Computed values

V_O defect in amorphous In-Ga-Zn oxide, In/Ga/Zn = 10/1/1 (mean for 6 oxygen sites, each surrounded by 4 In) was studied in HSE06 (remark: a learned potential made the glass; not checked against measurements; the RPA puts such levels lower in energy; leaves out sites that trap nothing; some of its traps are shallow in r2SCAN, and may ionise in a larger cell), where its ε(+2/0) below the CBM, with both charge states at the same site equals -0.19 eV.

Within optB88-vdW//rev-vdW-DF2, the dissociation of adsorbed CH2NCH2 into adsorbed CH2NCH and H on Mo/Si-terminated tetragonal MoSi2(110) (remark: the same calculation in rev-vdW-DF2 missed its lab check) is found to have a barrier height from the adsorbed reactant to the transition state of 0.57 eV.